Computed values

r²SCAN+rVV10 gives Si-doped anatase TiO2 (1 Si replacing Ti per 8 f.u.) ((101) film at 0% biaxial strain, space group P-42m) (remark: not checked against measurements) an average Ti–ligand bond length of 1.940 angstrom, a shortest Ti–X bond (X = any bonded atom) of 1.915 angstrom, an ECN of Ti of 5.9, a maximum Ti displacement from the ideal position of 0.07 angstrom, an average Si–ligand bond length of 1.801 angstrom and a shortest Si–X bond (X = any bonded atom) of 1.776 angstrom.